When Ca2PdCuN2 (space group No. 47) is calculated with DFT-PBEsol (remark: doubtful: it relaxed to a cell whose proportions differ from the given one's by over 8%), the density of electronic states g(E) within roughly 0.2 eV on either side of the Fermi level is 0.388 states/eV per atom, the G_Hill is 50.94 GPa, the VRH-averaged elastic modulus E is 131.4 GPa, the Drude plasma energy ħω_p averaged over directions is 3.351 eV, the directionally averaged resistivity–mean free path product is 21.60 10⁻¹⁶ Ω m² and the isotropic Poisson ratio (VRH) is 0.290.
When Sb3P (space group No. 2) is calculated with r²SCAN+D3(BJ), the density of electronic states g(E) within roughly 0.2 eV on either side of the Fermi level is 0.043 states/eV per atom.
We ran BEEF-vdW on BaOsO3 (space group Pm-3m) and found that its density of electronic states g(E) within roughly 0.2 eV on either side of the Fermi level is 0.897 states/eV per atom.
When ScNi2B2 (space group C2/c) is calculated with r²SCAN+rVV10, the density of electronic states g(E) within roughly 0.2 eV on either side of the Fermi level is 0.510 states/eV per atom.
We ran DFT-PBEsol on Hf3Co (space group No. 123) (remark: doubtful) and found that its density of electronic states g(E) within roughly 0.2 eV on either side of the Fermi level is 1.079 states/eV per atom.
When AuAgIn3Sn (space group No. 25) is calculated with DFT-HSE06, the density of electronic states g(E) within roughly 0.2 eV on either side of the Fermi level is 0.281 states/eV per atom.
When InGaPSb (space group No. 11) (with the lattice vectors of InAlPSb) is calculated with DFT-r2SCAN, the density of electronic states g(E) within roughly 0.2 eV on either side of the Fermi level is 0.328 states/eV per atom.
When Ru2CoAl4 (space group R-3m) (-1% uniaxial strain along [11-20]) is calculated with DFT-PBEsol, the density of electronic states g(E) within roughly 0.2 eV on either side of the Fermi level is 0.508 states/eV per atom, the E(ε) − E(0) is 0.878 meV atom⁻¹ and the tension-positive uniaxial stress is -1.952 GPa.
We ran mTASK on Ni6Ge2Si (space group No. 189) (+2% (0001) biaxial strain) and found that its density of electronic states g(E) within roughly 0.2 eV on either side of the Fermi level is 0.326 states/eV per atom.
We ran DFT (LDA) on Mg2LaAs2 (space group No. 164) and found that its density of electronic states g(E) within roughly 0.2 eV on either side of the Fermi level is 0.371 states/eV per atom.
When Mg2LiNi (space group No. 123) (with the lattice vectors of Mg2PdNi) is calculated with HISS, the density of electronic states g(E) within roughly 0.2 eV on either side of the Fermi level is 0.356 states/eV per atom, the spin polarization P close to the Fermi level is -4.26 % and the highest spin moment of any atom is 0.085 μ_B.
When Ag3NiCu2Sn2 (space group No. 38) is calculated with DFT-r2SCAN, the density of electronic states g(E) within roughly 0.2 eV on either side of the Fermi level is 0.386 states/eV per atom.